amorphous In-Ga-Zn oxide (In:Ga:Zn = 2:1:3), Zn atom (bonded to 3 O; to 5 O without the defect; 2.33 Å from the defect) at an O vacancy holding two H (charge +2; as one H on metal and a hydroxyl; the missing O was bonded to 1 Ga and 3 Zn; nearest metals Zn at 1.9 Å, Zn at 2.0 Å, Zn at 2.3 Å, Ga at 3.1 Å and Zn at 3.4 Å) by LAK on r2SCAN geometries (remark: such values missed their lab check; a learned potential made the glass) -> C_Q (e²qQ/h) of ⁶⁷Zn 40.5 MHz
amorphous HfO2/amorphous SiO2 heterostructure, O atom (bonded to 3 Hf at 2.01 to 2.14 Å; 2.9 Å from the defect's centre; 2.4 Å into the amorphous HfO2 from the interface) at an O vacancy with added 2 H (charge 0; 0.6 Å into the amorphous HfO2 from the interface) in a stack by HSE06 ΔSCF (remark: atoms' shifts narrowly missed their lab check; one small model of the interface; includes a wider rearrangement of the stack) -> O 1s core-level shift (CLS) referenced to the same atom in the defect-free cell -0.16 eV
w-AlN, Zr_Al–Hf_Al, charge 0, spin 1, about Cs symmetry, nucleus: Zr with 5 N at 2.09 to 2.79 Å, part of the defect and with the most spin by PBEsol on HSE06 geometries (remark: the ground state is unsure) -> local spin population from Voronoi analysis 0.708 electrons
single interstitial Si atom in a-Ti37Al27C36, geometry-optimized from the largest cavities, site average by RPBE on r2SCAN geometries (remark: the same calculation in r2SCAN missed its lab check; a learned potential made the glass; an estimate, as the glass settled further at some sites; single hops understate the barrier to diffusion) -> saddle-point solution energy of the lowest-barrier hop vs. bulk Si 1.42 eV
4H-SiC(0001), with one OH on each top Si atom, band of the Si-O stretch of OH bonded to Si (the higher in wavenumber of 2 such; one mode per cell), 1.0 nm² cell by PBEsol (remark: not checked against measurements; an idealized termination) -> infrared intensity I⊥ (per cell, field perpendicular to the surface plane) 330 km/mol
C in Fd-3m, N on C's site next to S on C's site, charge +2, spin 1/2, about C3v symmetry, nucleus: C with 4 C at 1.52 to 1.54 Å, 5.35 Å from the atom with the most spin, mean of 3 alike by r2SCAN on HSE06 geometries -> local spin population from Voronoi analysis 0.008 electrons
AlCl3 adsorbate on the Al/Ir-terminated IrAl(110) slab with a pre-existing Ir adlayer of 15.6 atoms nm⁻², slab area 1.02 × 10⁻¹⁴ cm² per cell by optB88-vdW//rev-vdW-DF2 (remark: the same calculation in rev-vdW-DF2 missed its lab check on clean surfaces; an adsorbed state may be short-lived) -> adsorbate binding energy (negative = attractive) -2.23 eV, E_ads − E_ads(clean surface), positive if weaker -0.15 eV
fragmentation of surface-bound SiI3N(C(CH3)(NCH(CH3)2))(CH(CH3)2) into the adsorbates N,N'-diisopropylacetamidinate and SiI3 on the cobalt/silicon-terminated (110) face of CoSi2, iPr-amd: N,N'-diisopropylacetamidinate by harmonic transition-state theory on rev-vdW-DF2 (remark: this method missed its lab check on barriers) -> log10 of the site-normalized backward rate constant in s⁻¹ at unit coverages, 300 °C -15.7, log10 of the reaction probability per gas-surface collision at 300 °C -9.5